Calculated properties

Within DFT-r2SCAN, Pb2FeTaO6 (Fm-3m) (+3% uniaxial strain along [111]) (remark: not the ground state) is found to have a magnetic moment of 0.5 μB/atom.

Within DFT-PBE, V3Mn2SbAs3 (P2/m) is found to have a magnetic moment of 0.0 μB/atom.